Compound; Space group; Theory; ΔHf [eV/atom]
Cu3HgZn; C2/c; DFT (r2SCAN); 0.07
CaTaNO2; P4/mmm; DFT (PBEsol); -2.38